Simulation summary

The band of the C-H stretch of CH bonded to two C and Hf (10 modes per cell) at the reacting site after the step O-H* + HfCp2Cl2 → O-Hf(C5H5)2Cl* + HCl on hydroxylated monoclinic HfO2(-111), with 2.3 terminal OH and 2.3 bridging OH per nm² (1.3 nm² cell) was studied in rev-vdW-DF2 (remark: the product may have lower forms), where its mean bond distance of the stretching bonds equals 1.090 angstrom.